With DFT-PBEsol, we obtain for CoGaRuTi (F-43m, cubic) (P = 2 GPa) (remark: without LO-TO splitting) a maximum zone-center phonon frequency (no LO-TO splitting) of 263 cm^-1.

Calculations on SrAuCuSi2 (I-4m2) (+0.8% uniaxial strain along [001]) with DFT-HSE06 (remark: without LO-TO splitting) yield a maximum zone-center phonon frequency (no LO-TO splitting) of 364 cm^-1.